MgSn5 in P-62m, (10-10) surface, 14.8 Å film
functional: DFT (PBEsol)
⟨d_NN⟩: 3.137 Å
z_max − z_min of the slab's atomic positions: 12.82 Å
minimum distance between any two atoms: 3.070 Å

GaSF in Pnnm, sheet, 1 monolayer
functional: HSE06+D3
⟨d_NN⟩: 1.935 Å
vertical height h between the lowest and highest atoms: 4.272 Å
lattice parameter a: 3.628 Å
unit-cell parameter b: 5.093 Å